{"compound": "FeRuGa6", "space_group": "#31", "method": "HLE17", "hole mass (harmonic mean over directions) [m_e]": 0.356}
{"compound": "RbInBr6", "space_group": "#1", "method": "mBEEF", "remark": "doubtful", "hole mass (harmonic mean over directions) [m_e]": 3.352}